First-principles data

Calculations on Si substituting for Al complexed with a vacant N site in aluminum nitride (AlN) (charge +1, Cs symmetry, atom: the defect's Si, with 3 N as neighbours) with DFT (r2SCAN) yield an Einstein frequency along the stiffest axis (all other atoms fixed) of 468 cm⁻¹, a middle principal Einstein frequency of the atom with the rest of the lattice held fixed of 465 cm⁻¹ and a lowest vibrational wavenumber from the single-atom partial Hessian (all other atoms frozen) of 401 cm⁻¹.
Calculations on the reaction CH2CHCH2* → CH2CHCH* + H* on Pt(111) with harmonic transition-state theory on r²SCAN+rVV10//rev-vdW-DF2 (remark: the same calculation in rev-vdW-DF2 missed its lab check on barriers) yield a log10 k_fwd (s⁻¹) at 200 °C of 6.2, a log10 k_fwd (s⁻¹) at 300 °C of 7.4, a log10 k_fwd (s⁻¹) at 400 °C of 8.3 and a log10 of the backward rate constant in site⁻¹ s⁻¹ at 300 °C and unit coverages of 6.3.
With HSE06 on r²SCAN geometries, we obtain for an O atom (bonded to 4 Zn; 2.94 Å from the defect) at an O vacancy (charge +2; the missing O was bonded to 4 Zn; nearest metals Zn at 1.9 Å, Zn at 2.2 Å, Zn at 2.5 Å, Zn at 2.5 Å and Zn at 3.3 Å) in amorphous indium-zinc oxide (1:5 In:Zn) (remark: such values missed their lab check; a learned potential made the glass) a ¹⁷O C_Q of 3.89 MHz.
Calculations on one NO molecule in amorphous SiO2 with one OH group per six Si atoms (Si36O75H6 model) (lowest-energy site in one cell, centered 3.19 Å from the nearest atom of the pristine glass, shortest contact N–O 2.99 Å) with r²SCAN+rVV10 (remark: not checked against measurements; the glass is a bond-switching model; the search can miss sites where the gas takes an electron or reacts) yield a solution energy (relative to the free gas, negative if bound) of -0.34 eV and a zero-point vibrational energy (ZPVE) correction to the solution energy of 0.02 eV.
Calculations on the gas-phase dissociative ionization e⁻ + Te(NH2)(NEt2) → Te(NEt2)⁺ + NH2 + 2 e⁻ with r²SCAN-D4//ωB97X-D3(BJ) (remark: not checked against measurements; a ground state's spin is unsure) yield a reaction threshold energy from thermochemistry at 0 K of 9.19 eV.
Calculations on a primary knock-on indium atom in indium phosphide (InP) in F-43m, cubic (individual trajectory, 144-atom cell, T = 0 K, struck atom bound to 4 P atoms and given 11.9 eV of kinetic energy, directed about 3° from [111] and 3° from the direction of a bonding partner, P atom 2.5 Å forward along the recoil axis at a lateral offset of 0.1 Å) with r²SCAN molecular dynamics yield a kinetic energy of the primary knock-on atom at 834.96 fs of 0.02 eV.
With ωB97M(2) with measured sublimation enthalpies and rev-vdW-DF2's formation energy of the solid, we obtain for the reaction Ti(CH3)Cl3(g) + 7/2 [AlH(CH3)2]2(g) → TiAl(s) + 3 Al(CH3)3(g) + 3 Al(CH3)2Cl(g) + 7/2 H2(g) (remark: the same calculation in ωB97M-V missed its lab check) a heat of reaction at 298 K (ΔH) of 0.73 eV.
Calculations on the aqueous cleavage of the Si-O bond of Si(OH)3-OSi(CH3)3 (a cluster model of a silylated oxide or low-k film) by water (helped by H3PO4) (plus 3 explicit H2O, etchant conc. 1 M, proceeding associatively) with r²SCAN-D4/SMD//B3LYP-D4 (remark: this method missed its lab check) yield a Gibbs free energy of association of the separated reactants into the reactant complex at 25 °C of 12.2 kJ mol⁻¹, a Gibbs energy of activation for TS1 measured from the separated reactants (Si-O formation and H transfer, 25 °C) of 68.9 kJ mol⁻¹, a free-energy difference at 25 °C (first intermediate, an adduct, minus separated reactants) of 63.7 kJ mol⁻¹, a ΔG‡ of TS2 (2 H transfers) measured from the separated reactants at 25 °C of 71.6 kJ mol⁻¹, a relative free energy at 25 °C of the adduct formed as the second intermediate, with the sum of the isolated reactants set to zero of 73.9 kJ mol⁻¹ and a G(product complex) − G(separated reactants) at 25 °C of 27.8 kJ mol⁻¹.
With B3LYP-D4/C-PCM, we obtain for the second transition state in the aqueous cleavage of the Hf-N bond of HfF3-NH2 (a cluster model of the oxidised surface of a nitride of Hf) by HCl (3 further explicit waters, etchant at 1 mol/L, its parts already together, a path on which the metal first binds the new group; at this point: Hf-N breaks and H transfer) an interatomic distance r(Hf-N) for the bond to the departing group of 3.071 Å and an imaginary frequency (absolute value) of 172 cm⁻¹.
With ωB97M-V/SMD//B3LYP-D4, we obtain for the aqueous cleavage of the Hf-O bond of HfF3-OHf(OH)3 (a cluster model of HfO2) by H2O2 (keeping its O-O bond) (3 further explicit waters, etchant at 1 mol/L, an alternative to the lowest path found, a path on which the metal first binds the new group) (remark: this method missed its lab check; the metal has fewer neighbors than in many solids, so may react far more easily than its film; the metal may hold too few waters; ωB97M-V's barriers on metals are below measured ones; forms with a further bridge, which can be much lower, were left out) an activation free energy at 25 °C (largest rise from the reactants or any earlier minimum) of 66.2 kJ mol⁻¹.
With RPBE, we obtain for H diffusion along the coherent interface of Ir(111) with Ru(0001) (matched at 1:1 surface cells, rotated by 0°, Ru strained by 0.5% and 0.5%) (remark: the same calculation in r2SCAN missed its lab check; an idealized interface; the defect probably lies lower away from the interface) an energy penalty for interstitial occupancy by H relative to its most stable state there of 0.00 eV.
Calculations on the reaction SiH4* → SiH3* + H* on Si-terminated MnP-type RhSi(011) (axes b < a < c) precovered with 4.4 PF3 per nm² (1.58 nm² cell) with harmonic transition-state theory on optB88-vdW//rev-vdW-DF2 (remark: the same calculation in rev-vdW-DF2 missed its lab check on clean surfaces' barriers; any barrier to entering the layer is left out; no saddle was found on the path) yield a common logarithm of the reaction probability per surface collision from the gas phase at 300 °C, layer blocking not included of -0.6.